La4Sn2O (I4/mmm), (100) surface, 12.1 Å film
functional: HSE12s
calculated electronic band gap: 0.00 eV

Hf₃Si₃N₈ (C2), neutral N vacancy (VN) (site 3 of 4), 28-site supercell
functional: r2SCAN
calculated largest gap near EF: 1.326 eV
calculated energy gap between occupied and unoccupied states: 0.414 eV

ordered Hf₀.₅Zr₀.₅SSe (C2/m), atomically thin sheet, 2 monolayers
functional: r2SCAN+rVV10
hole effective mass (harmonic mean over directions): 0.235 mₑ

AgAu₃Cu₂Sn₂ (Pm), neutral Au antisite on the Cu site (AuCu) (next to 2 Ag, 3 Au, 2 Cu and 3 Sn), 32-site supercell
functional: PBEsol
DOS within ~0.4 eV of EF: 0.334 states/eV per atom

Ru₄Ir₄Ni (I4/mmm), (110) slab, 11.3 Å thick film
functional: r2SCAN+rVV10
WF: 5.40 eV

Sr2MnTe2F2 (P-4m2)
functional: vdW-DF2
highest spin magnetic moment among all atomic sites: 4.213 μ_B

C40 CrSi₂, Sc at the Cr position (ScCr), 1 of 9 replaced
functional: MS-PBEl
total spin magnetic moment of the cell: 1.028 μ_B
highest spin magnetic moment among all atomic sites: 0.271 μ_B

Sn₂Se₃ (Pnma), (001) slab, 7.1 Å thick film
functional: r2SCAN
ionisation energy: 5.69 eV

Al3PAsSb (C222)
functional: DD-r2SCANH
calculated largest gap near EF: 1.778 eV
calculated energy gap between occupied and unoccupied states: 1.778 eV

ScIrGa₂ (P2₁/m), (001) slab, 4.8 Å thick film
functional: r2SCAN+SOC
WF: 4.06 eV

La₈Sb₃As₂S₃ (C2/m)
functional: MACE-MPA-0 (machine-learned potential)
G_VRH: 35.48 GPa
E_Hill: 89.28 GPa
ω_max(Γ) of the simulation cell: 195.7 cm⁻¹
mixing energy relative to La₈As₅S₃ and La₈Sb₅S₃ in the R3̄m structure: 29.88 meV per atom
isotropic Poisson ratio (VRH): 0.258
longitudinal sound velocity vl (polycrystalline): 4.284 km/s

ordered In₀.₂₅Al₀.₇₅As₀.₂₅Sb₀.₇₅ (Cm), (010) slab, 4.3 Å thick film
functional: PET-OMAD-S (machine-learned potential)
surface energy per unit area: 0.50 J m-2

Pd₃Se₄ (C2/m)
functional: HSE06
K0: 75 GPa

LaAuZnAs₂ (P3m1), neutral As antisite on the Zn site (AsZn), 45-site supercell
functional: LDA
DOS within ~0.4 eV of EF: 0.200 states/eV per atom

Sn₂GeSe₃ (P3m1), (112̄0) slab, 4.1 Å thick film
functional: HSE06
surface energy per unit area: 0.11 J m-2

RuCo2Ni2 (C2/m)
functional: PBEsol
K0: 244 GPa

Ge₂SnClF₇ (Cm)
functional: HSE06
remark: doubtful: it includes the strain energy of another functional's geometry
ΔEf: -2.10 eV/atom

CdHg₂STe₂ (Cmc2₁), (100) slab, 13.3 Å thick film
functional: PBEsol
electron affinity χ: 4.45 eV

AlBAs₂ (P4̄m2), Si at the B position (SiB), 1 of 8 replaced
functional: r2SCAN
a-axis lattice constant: 3.721 Å
unit cell dimension c: 10.68 Å
⟨d⟩ from the doped site to its 4 NNs: 2.376 Å
ΔV_atom/V_atom: 2.474 %

Mg3Cd3STe5 (P3m1), neutral Cd interstitial, 48-atom cell, from the pure elements
functional: r2SCAN
formation energy E_f: 1.62 eV

SrW₂O₆ (C2/m), neutral O vacancy (VO) (site 1 of 2), 27-site supercell
functional: optB88-vdW
calculated energy gap between occupied and unoccupied states: 0.572 eV

Y₂ScGa₉ (P4/mmm), neutral Ga vacancy (VGa) (site 3 of 4), 48-site supercell
functional: HSE06
DOS within ~0.4 eV of EF: 0.320 states/eV per atom

In3AlN4 (Pc), neutral N vacancy (site 2 of 4), 32-atom cell
functional: r2SCAN
average outward displacement of the defect's nearest neighbors: -0.018 Å
largest displacement magnitude among host-lattice atoms: 0.320 Å

ZnPSeS2, neutral Se-on-S antisite in a sheet, 30-atom cell, from the pure elements
functional: PET-OMat-S+D3(BJ) (machine-learned potential)
formation energy E_f: 0.44 eV

CrPd₈ (I4/mmm), (100) slab, 4.1 Å thick film
functional: HSE06
remark: not the ground state
calculated electronic band gap: 0.00 eV

ordered Sn₀.₃Ge₀.₇ (I4̄m2), neutral Sn vacancy (VSn) (next to 4 Sn), 30-atom supercell, Ge-rich conditions
functional: MACE-MPA-0 (machine-learned potential)
formation energy E_f: 0.09 eV

Cu2HfSSe2 (C2/m), (001) surface, 6.6 Å film
functional: PBEsol
surface energy per unit area: 0.43 J m-2

Sc3InTi2Zn2N2 (Fmmm)
functional: r2SCAN
average distance from In to its 2 nearest neighbors: 2.370 Å

anatase HfO₂, (110) slab, 8.4 Å thick film
functional: PBEsol
ionisation energy: 6.36 eV

Na₆AsPS₈ (Pm)
functional: N12
reflectance (589 nm): 12.49 %
optical constant n at 589 nm: 2.093
absorption index k at 589 nm: 0.000
optical constant n at 193 nm: 2.127
absorption index k at 193 nm: 1.474

GeSeTe (I2₁2₁2₁)
functional: optB86b-vdW
remark: doubtful: it includes the strain energy of another functional's geometry
ΔEf: -0.09 eV/atom

BaYPt₂P₂ (P3̄m1), neutral Y vacancy (VY), relative to the pure elements, supercell of 24 atoms
functional: r2SCAN
formation energy E_f: 5.43 eV